At the DFT-r2SCAN level, β-MgMoO4 in C2/m (remark: without LO-TO splitting) shows a highest zone-center phonon of 990 cm-1.
At the r2SCAN+rVV10 level, In5SnSb3Te in C2221 (temperature: 300) shows a lattice thermal conductivity along c at 300 K by the Boltzmann equation in r2SCAN of 5.59 W/(m K).
According to AMSET without the carriers' screening of phonons (r2SCAN's bands fitted to HSE06's, with spin-orbit coupling), corundum-type Lu$_2$S$_3$ has a share of polar phonons in the pure crystal's scattering of holes at 600 K of 99 %, a ratio of the best axis's peak power factor with holes at 600 K by AMSET to the worst axis's at that doping of 1.6, a peak power factor with holes at 600 K by AMSET along the best axis of 5.2 μW/(cm K²), a conductivity with 10¹⁹ holes per cm³ at 600 K by AMSET of 7 S/cm and a mobility with 10¹⁹ holes per cm³ at 600 K by AMSET of 4 cm²/(V s).
According to DFT-HSE06, Ag1 Ga1 Hg2 S4 in I$\bar{4}$2m has a theoretical band gap of 1.17 eV.
At the r2SCAN+rVV10 level, Cs2 In4 O7 in P$\bar{3}$1m shows a volume of 16.1 Å³/atom.
At the r2SCAN+rVV10 level, S1 Se1 Si1 in P2$_1$/c shows a shear modulus of 11 GPa and a Young's modulus of 28 GPa.
At the DFT-r2SCAN level, Zr3In in Pm-3m shows a resistivity at 300 K of 34.4 μΩ cm.
At the DFT-r2SCAN level, the (001) surface plane of Mo3 O10 Ra1 in P2$_1$/c (remark: perhaps lowered by a distortion) shows a surface energy of 0.33 J/m2.
At the time-dependent r2SCAN level, Ba1 Ir1 O5 Sr2 in Immm shows a main peak of electron energy loss by TDDFT of 31.5 eV.
At the r2SCAN, with independent particles level, CsCl-type RhGa shows a film's extinction coefficient k at 193 nm of 2.00, a film's refractive index n at 193 nm of 2.65 and a thickness for an optical density of 3 at 193 nm of 51 nm.
According to DFT-r2SCAN, Ga2 Mg2 N4 Sr1 in Cm has a formation energy of -0.83 eV/atom.
According to a learned potential, in random cells that it relaxed and DFT didn't, Zr2TiC3 in P-3m1 (pair: Ti Zr) has an ordering energy by a learned potential, in cells that it relaxed and DFT didn't of 13 meV per atom.